First-principles data

CH<sub>3</sub>CH(CH<sub>3</sub>)OH* → CH<sub>3</sub>CH(CH<sub>2</sub>)OH* + H* reaction on toluene-precovered (1.1 toluene/nm²) Mo(110), cell cross-section 1.75 nm^2 | r2SCAN+rVV10//rev-vdW-DF2 (remark: the same calculation in rev-vdW-DF2 missed its lab check on clean surfaces' barriers; any barrier to entering the layer is left out) | energy of the transition state relative to the gas-phase reactant -0.24 eV
step SiHCl<sub>3</sub>* → SiCl<sub>3</sub>* + H* on Cp-precovered CoSi(100) (Co/Si termination, 1.9 Cp nm⁻²), cell cross-section 1.56 nm^2 | RPBE//rev-vdW-DF2 (remark: any barrier to entering the layer is left out) | energy of the transition state relative to the gas-phase reactant 1.08 eV
the reaction Ir(Me-amd)(CO)2* → Ir(Me-amd)(CO)* + CO* on Ir(111) precovered with 23.0 B per nm², 1.61 nm² cell, Me-amd: N,N'-dimethylacetamidinate | rev-vdW-DF2 (remark: this method missed its lab check on clean surfaces' barriers; the layer has a lower arrangement that the search missed; the surface itself rearranges; the search may have missed a lower arrangement of the layer; the path may rise further; only an estimate, as no saddle converged) | energy of the transition state relative to the gas-phase reactant -3.36 eV
H<sub>2</sub>* → 2 H* on C<sub>2</sub>H<sub>5</sub>-precovered Ru(0001) (3.9 C<sub>2</sub>H<sub>5</sub>/nm²), cell cross-section 1.02 nm^2 | RPBE//rev-vdW-DF2 (remark: any barrier to entering the layer is left out) | energy of the transition state relative to the gas-phase reactant 0.01 eV
reaction N2H4* → 2 NH2* on Rh(211) precovered with 1.7 (MeCp) per nm², cell cross-section 1.78 nm^2 | r2SCAN+rVV10//rev-vdW-DF2 (remark: the same calculation in rev-vdW-DF2 missed its lab check on clean surfaces' barriers; the layer has a lower arrangement that the search missed; any barrier to entering the layer is left out; the slab's lower magnetic state isn't used) | energy of the transition state relative to the gas-phase reactant -1.19 eV
reaction Co(tmeda)Cl2* → Co(CH3N(CH2)CH2CH2N(CH3)CH3)Cl2* + H* on Si-terminated CoSi2(111) precovered with 6.1 I per nm², 1.49 nm² cell, tmeda: tetramethylethylenediamine | r2SCAN+rVV10//rev-vdW-DF2 (remark: the same calculation in rev-vdW-DF2 missed its lab check on clean surfaces' barriers; the layer rearranges into a higher form than its reference, and a lower one may exist; the search may have missed a lower arrangement of the layer; the barrier may be too low, as DFT didn't follow the whole path) | energy of the transition state relative to the gas-phase reactant 0.54 eV
reaction Pt(CH3)3(Cp)* → Pt(CH2)(CH3)2(Cp)* + H* on Si-terminated PtSi(011) (axes b < a < c) precovered with 5.7 Cl per nm², cell cross-section 1.58 nm^2 | RPBE//rev-vdW-DF2 (remark: the surface itself rearranges; the layer rearranges into a higher form than its reference, and a lower one may exist) | energy of the transition state relative to the gas-phase reactant 4.17 eV
the reaction AlH3(N(CH3)3)* → AlH2(N(CH3)3)* + H* on Al-terminated Al3Ti(110) precovered with 7.1 Br per nm², 1.4 nm² cell | rev-vdW-DF2 (remark: this method missed its lab check on clean surfaces' barriers; the layer has a lower arrangement that the search missed; the surface itself rearranges; the layer rearranges into a higher form than its reference, and a lower one may exist; the search may have missed a lower arrangement of the layer; may include a further rebuilding of the surface) | energy of the transition state relative to the gas-phase reactant -0.89 eV